Calculated properties

Sc₃RuCoAl₃Ga (P-6, #174) by DFT (LDA) (remark: doubtful: it includes the strain energy of another functional's geometry) => ΔH_mix relative to Sc₃RuCoGa₄ (P-6) and Sc₃RuCoAl₄ (P-6) -34.47 meV per atom